| Compound | Symmetry | System | Method | Remark | Result | measured |
|---|---|---|---|---|---|---|
| monoclinic AgCa2SbO6(12-1) surface | P2_1/m, monoclinic | - | r2SCAN+rVV10 | - | VBM depth below vacuum 6.80 eV | - |
| orthorhombic BiInTi6 | Amm2, orthorhombic | - | r2SCAN meta-GGA | - | E_form -0.18 eV atom⁻¹ | - |
| trigonal Zn2Rh3Sb | P-3m1, trigonal | - | r2SCAN meta-GGA | - | mass density 10.71 g/cm³; formation energy with respect to competing phases 32 meV per atom; cohesive energy of the solid 4.11 eV atom⁻¹; electronic density of states at the Fermi level N(E_F) 0.45 per eV per atom | - |
| orthorhombic AuMgSr | Pnma, orthorhombic | - | r2SCAN meta-GGA | - | total magnetic moment per atom 0.00 Bohr magnetons per atom | - |
| zinc-blende BePo | F-43m | - | r2SCAN meta-GGA | - | mass density 7.16 g/cm³; formation energy with respect to competing phases -115 meV per atom; cohesive energy of the solid 3.11 eV atom⁻¹ | density = 7.3 g/cm³ (sphalerite) |
| triclinic PtPd72Si23 | P1, triclinic | - | r2SCAN meta-GGA | - | mass density 10.09 g/cm³; formation energy with respect to competing phases 13 meV per atom; cohesive energy of the solid 4.82 eV atom⁻¹; electronic density of states at the Fermi level N(E_F) 0.29 per eV per atom | - |
| hexagonal Pt3Ac4Te | P6_3/mmc, hexagonal | - | r2SCAN+rVV10 | - | total magnetic moment per atom 0.00 Bohr magnetons per atom | - |
| tetragonal CdBeSi2P4 | I-4, tetragonal | - | NEVPT2 | - | E(⁴T_1(F)) of Co²⁺ 1.141 eV; ⁴T1(P) crystal-field transition energy of divalent cobalt 2.50 eV | - |
| tetragonal VN | I4/mmm, tetragonal | - | r2SCANh | - | largest local moment 1.30 Bohr magnetons; magnetic polarization J 0.00 T | - |
| Y5S4 | I4/m | - | DFT (PBEsol) | - | total magnetic moment per atom 0.00 Bohr magnetons per atom | - |
| WZ InP | - | Mn in an interstitial position (Mn_i) | r2SCAN+rVV10 | - | ΔV_rel(Mn_i) 19.0 Å³; difference in total cell magnetic moment (with minus without one interstitial Mn atom) 3.62 Bohr magnetons | - |
| tetragonal Zr8Hf7FeO32 | I-42m, tetragonal | - | r2SCAN meta-GGA | the magnetic order is undecided | largest local moment 3.10 Bohr magnetons; magnetic polarization J 0.09 T; energetic preference for ferromagnetism over the lowest-lying alternative ordering 0.0 meV per magnetic atom | - |
| CsCl-type InRh | Pm-3m, cubic | - | r2SCAN meta-GGA | - | E_form -0.51 eV atom⁻¹ | - |
| orthorhombic Ir3Ta2B5(010) surface | Imm2, orthorhombic | - | r2SCAN meta-GGA | - | electron work function 4.90 eV | - |
| triclinic AuBi5Ag18Se18 | P1, triclinic | - | r2SCAN+rVV10 | - | E_form -0.16 eV atom⁻¹ | - |
| Fe4Ni15As | C2/m | (42-1) surface, slab: large | r2SCAN meta-GGA | - | ΔE_ads(H2O) at the r²SCAN level -0.53 eV; ΔE_ads(NH3) at the r²SCAN level -0.92 eV; r2SCAN adsorption energy difference (H2O minus NH3) 0.393 eV | - |
| AuBi2 | Pa-3 | neutral Bi vacancy | r2SCAN+rVV10 | - | net moment change per monovacancy (ΔM_vac) 0.00 Bohr magnetons | - |
| Zn2SiO4-II | - | - | r2SCAN meta-GGA | - | E_form -2.25 eV atom⁻¹ | Zn2SiO4 (R-3): formation enthalpy = -1643.1 kJ/mol (298 K) |
| RuZn16Sn15As24N8 | P1 | - | r2SCAN meta-GGA | - | shear modulus 39 GPa; Young's modulus E 101 GPa | - |
| YZrGa | I4/mmm | - | r2SCAN, for its lowest face | - | γ_s 0.87 J/m²; work function Φ 2.91 eV | - |
| orthorhombic La2Sr2O5 | Cmce, orthorhombic | neutral Sr vacancy (V_Sr), Sr-rich | r2SCAN meta-GGA | - | E_f 7.66 eV | - |
| cubic perovskite CsCdBr3 | Pm-3m | - | r2SCAN+rVV10 | - | mass density 4.86 g/cm³; formation energy with respect to competing phases 18 meV per atom; cohesive energy of the solid 2.79 eV atom⁻¹ | CsCdBr3 (hexagonal, P63/mmc): density = 4.77 g/cm³ |
| MoRuP | Pnma | - | r2SCAN meta-GGA | - | shear modulus 124 GPa; Young's modulus E 324 GPa | - |
| rhombohedral NpSm6O12 | R-3, rhombohedral | - | r2SCAN meta-GGA | - | E_form -3.70 eV atom⁻¹ | - |
| orthorhombic CaSrSi3(131) surface | Cmcm, orthorhombic | - | DFT-LDA | - | specific surface energy 0.76 J/m² | - |
| tetragonal CdMgSi2P4 | I-42m, tetragonal | - | HSE06 hybrid DFT | - | calculated minimum direct band gap 1.44 eV | - |
| hexagonal In2CaP2(10-10) surface | P6_3/mmc, hexagonal | - | r2SCAN+rVV10 | - | specific surface energy 0.89 J/m² | - |
| ScNiZn | Cmcm | (130) surface, no spin | r2SCAN+rVV10 | - | electron work function 3.83 eV | - |
| trigonal Ta3Te2 | P-3m1, trigonal | - | r2SCAN+D4 | - | volume per atom 23.1 Å³/atom | - |
| Dy2Er3S7 | C2/m | - | r2SCAN meta-GGA | - | shear modulus 45 GPa; Young's modulus E 114 GPa | - |
| rhombohedral HfLuN2 | R-3m, rhombohedral | - | r2SCAN meta-GGA | - | mass density 12.90 g/cm³; formation energy with respect to competing phases -9 meV per atom; cohesive energy of the solid 7.09 eV atom⁻¹; electronic density of states at the Fermi level N(E_F) 0.21 per eV per atom | - |
| CsCl-type CoSi | Pm-3m, cubic | - | r2SCAN meta-GGA | - | shear modulus 93 GPa; Young's modulus E 243 GPa | - |